First-principles data

Within r2SCAN+rVV10, monoclinic Br8Ca3Na2 (space group C2/m, #12) is found to have a nearest neighbours (Na–Br) of 2.82 Å and a nearest neighbours (Ca–Br) of 2.83 Å.
Within r2SCAN, hexagonal Pd3Sn2Y (space group P63/mmc, #194) is found to have a nearest neighbours (Pd–Sn) of 2.70 Å and a nearest neighbours (Y–Pd) of 3.06 Å.
Within r2SCAN, rhombohedral CaCu9Y2 (space group R-3m, #166) is found to have a nearest neighbours (Cu–Cu) of 2.49 Å, a nearest neighbours (Y–Cu) of 2.95 Å and a nearest neighbours (Ca–Cu) of 2.96 Å.
Within r2SCAN, trigonal Al2MgPd2Sc (space group P-3m1, #164) is found to have a nearest neighbours (Pd–Al) of 2.55 Å, a nearest neighbours (Mg–Al) of 2.90 Å and a nearest neighbours (Sc–Pd) of 2.99 Å.
Within r2SCAN, tetragonal AuMoTa2 (space group P4/mmm, #123) is found to have a nearest neighbours (Ta–Mo) of 2.76 Å and a nearest neighbours (Ta–Au) of 2.87 Å.
Within r2SCAN, YMgPd6 (space group P4/mmm) is found to have a nearest neighbours (Mg–Pd) of 2.77 Å, a nearest neighbours (Pd–Pd) of 2.77 Å and a nearest neighbours (Y–Pd) of 2.86 Å.
Within r2SCAN, tetragonal Ge4Ni15Ta (space group P4/mmm, #123) is found to have a nearest neighbours (Ni–Ge) of 2.47 Å, a nearest neighbours (Ni–Ni) of 2.50 Å and a nearest neighbours (Ta–Ni) of 2.52 Å.
trigonal In2Pd4Zr3 (space group P-3m1, #164) was studied in r2SCAN, where its nearest neighbours (Pd–In) equals 2.74 Å and its nearest neighbours (Zr–Pd) equals 2.77 Å.
Sb2AsTe (space group R-3m) was studied in r2SCAN+rVV10, where its nearest neighbours (Sb–As) equals 2.91 Å and its nearest neighbours (Sb–Te) equals 3.12 Å.
monoclinic Ca2Mg3Si4 (space group C2/m, #12) was studied in r2SCAN, where its nearest neighbours (Si–Si) equals 2.36 Å, its nearest neighbours (Mg–Si) equals 2.65 Å and its nearest neighbours (Ca–Si) equals 3.09 Å.
Within r2SCAN, cubic AuBa6RhSr2 (space group Fm-3m, #225) is found to have a nearest neighbours (Ba–Rh) of 3.08 Å, a nearest neighbours (Ba–Au) of 3.32 Å and a nearest neighbours (Ba–Sr) of 4.52 Å.
Within r2SCAN+rVV10, NaCu3TiTe4 (space group P-43m) is found to have a nearest neighbours (Ti–Te) of 2.56 Å, a nearest neighbours (Cu–Te) of 2.65 Å and a nearest neighbours (Na–Te) of 2.82 Å.